Simulation summary

[DFT-HSE06] C18H18Cl2N2 (space group P21/c): theoretical band gap = 3.46 eV
[DFT-r2SCAN] NaErGeO4 (space group Pnma): mean Bader basin volume (Na) = 8.3 Å³, mean Bader basin volume (Er) = 13.2 Å³, mean Bader basin volume (Ge) = 8.0 Å³, mean Bader basin volume (O) = 16.3 Å³
[r2SCAN + SOC] Fr2RbAlCl6 (space group Fm-3m, no. 225): valence split off energy = 0.065 eV, valence spin splitting = 0.00 meV, valence spin splitting coefficient α = 0.00 eV Å, conduction spin splitting = 0.00 meV, conduction spin splitting coefficient α = 0.00 eV Å
[DFT-r2SCAN] HfTiPd2 (space group P4/mmm, no. 123): states at the Fermi level per eV per atom of its element (Hf 5d) = 0.73, states at the Fermi level per eV per atom of its element (Ti 3d) = 1.12, states at the Fermi level per eV per atom of its element (Pd 4d) = 0.24